First-principles data

[HSE] Y₃Sc₂InN₆ [P3̄m1], neutral vacant nitrogen site (Va_N) (next to 3 Sc and 3 Y), 48 atoms per supercell, pure elements as reference (remark: doubtful: it includes the strain energy of another functional's geometry): formation energy = 3.64 eV